We ran PBEsol ΔSCF on r²SCAN geometries on S on O's site in InGaZnO4 (P2/m) (Ga and Zn ordered in rows, charge 0, on the O site with 1 Ga at 1.94 Å and 3 In at 2.21 to 2.23 Å, atom: Ga with 4 O at 1.91 to 1.93 Å and 1 S at 2.23 Å, 2.2 Å from the defect) (remark: such values missed their lab check, which had only other elements) and found that its Ga 2p core-electron binding energy shift (ΔCEBE) relative to the pristine lattice is 0.05 eV.